When the (111) surface of Na (space group Im-3m) (4.8 Å film) is calculated with r²SCAN (remark: doubtful: the k-mesh, or the interpolation on it, may be too coarse), the work function is 2.7 eV. Experiment gives Na (Im-3m) a work function of 2.75 eV (very pure sample).
When a 2D sheet of ReWS4 (space group Pmmn) (3 layers) is calculated with rVV10, the work function is 4.5 eV.
We ran LDA on the (10-10) Al3PdMg3Ge2 surface (space group P-62m) (5.8 Å film) and found that its work function is 4.3 eV.
We ran GGA-PBEsol on the (100) W2Nb surface (space group Cmmm) (8.0 Å film) and found that its work function is 4.2 eV.
When the (10-10) IrLa surface (space group P6_3/mmc) (3.8 Å film) is calculated with vdW-DF-cx, the work function is 1.9 eV.
We ran r²SCAN on the (110) Mo5Nb4Ti surface (space group P4/mmm) (6.8 Å film) and found that its work function is 4.6 eV.
We ran r²SCAN on the (010) WV2TiN2 surface (space group Imm2) (4.2 Å film) and found that its work function is 3.7 eV.
When the (101) CoGe2 surface (space group I4/mcm) (3.8 Å film) is calculated with HSEsol, the work function is 4.8 eV.
We ran rVV10 on the (010) surface of Na2US3 (space group C2/m) (17.8 Å film) and found that its work function is 3.9 eV.
We ran HSE on the (100) surface of HfSnSe2Te2 (space group C2/m) (12.5 Å film) (remark: doubtful: this k-mesh is coarse for a metal) and found that its work function is 5.6 eV.
We ran GGA-PBEsol on the (110) NbO surface (space group Pm-3m) (3.9 Å film) and found that its work function is 3.2 eV.
When the (10-10) Sc2S surface (space group P6_3/mmc) (11.9 Å film) is calculated with HSE, the work function is 2.8 eV.
When the (110) SnZnRh surface (space group F-43m) (8.6 Å film) is calculated with GGA-PBEsol, the work function is 4.5 eV.
When the (100) surface of Pt8In (space group I4/mmm) (16.8 Å film) is calculated with HSE, the work function is 5.1 eV.
We ran GGA-PBEsol on the (010) Cu4Ca3Si2 surface (space group C2/m) (6.0 Å film) and found that its work function is 3.6 eV.
We ran r²SCAN on the (101) AuZr4As surface (space group P4/mcc) (4.2 Å film) and found that its work function is 3.7 eV.